PBEsol ΔSCF on r2SCAN+rVV10 geometries run on (2×2)-O_fcc/Ir(111) at θ_O = 0.25, surface Ir atom (bonded to H and 9 Ir; 1.2 Å below the adsorbate-free surface's top heavy atom) beside intact adsorbed SiH2Cl2, areal coverage of 0.98 per square nanometer (remark: its lab check passed, but had no case like this; at best metastable, as a reacted form is lower) finished: Ir 4f7/2 binding energy (referenced to the Fermi level, calibrated to one measured line) = 60.36 eV, Ir 4f7/2 binding energy shift relative to the substrate peak = -0.45 eV